Calculated properties

When the Al-Lu pair (AlHf–LuHf) in m-HfO2 (charge -1, spin 1/2, about C1 symmetry, nucleus: Lu with 7 O at 2.13 to 2.57 Å, part of the defect, 2.57 Å from the atom with the most spin) is calculated with HSE06 (remark: this charge is never the stable one; the isotropic part lacks core polarization), the ¹⁷⁵Lu isotropic hyperfine coupling constant A_iso is 36.5 MHz and the anisotropic ¹⁷⁵Lu hyperfine constant b (A∥ = a + 2b) is 9.68 MHz.